Formula; Symmetry; System; Method; Lowest zone-center optical phonon frequency (negative if imaginary) [cm-1]
Cd2HgZnTe4; Pm; -; Stillinger-Weber (force field); 47.62
tetragonal NbCo₄Ge₅; P4/mmm, No. 123; -; PET-OMat-S (machine-learned potential); 30.58
C5H9NO3S; P1; at 4.5 GPa; HSE06+D3(BJ); 97.08
tetragonal WFe₄; I4/m, No. 87; -; PET-OMat-S (machine-learned potential); 154.4